Within r2SCAN, O8 Si3 W1 (C2) (remark: doubtful: it includes the strain energy of another functional's geometry) is found to have a formation energy from the elements of -2.63 eV/atom.

ordered Sn$_{0.25}$Si$_{0.25}$Ge$_{0.5}$ (P$\bar{4}$m2) was studied in PBEsol (remark: doubtful: it includes the strain energy of another functional's geometry), where its formation energy from the elements equals 0.07 eV/atom.

Within PBE, Ta2WMoP4 (Pm) is found to have a formation energy from the elements of -0.65 eV/atom.

ordered Sn$_{0.5}$Ge$_{0.5}$ (P6$_{3}$/mmc) was studied in vdW-DF-cx (remark: doubtful: it includes the strain energy of another functional's geometry), where its formation energy from the elements equals 0.15 eV/atom.

Within PBE, C2 Hf1 Si1 (P3m1) (remark: doubtful: it includes the strain energy of another functional's geometry) is found to have a formation energy from the elements of -0.08 eV/atom.

inverse perovskite Sc$_{3}$InN was studied in SevenNet-l3i5 (machine-learned potential), where its formation energy from the elements equals -1.16 eV/atom.

Cl1 P1 Zr1 (P3m1) was studied in PET-OMat-S+D3(BJ) (machine-learned potential), where its formation energy from the elements equals -1.24 eV/atom.

Pb3 S1 Se2 (Immm) was studied in PET-OMat-S (machine-learned potential), where its formation energy from the elements equals -0.56 eV/atom.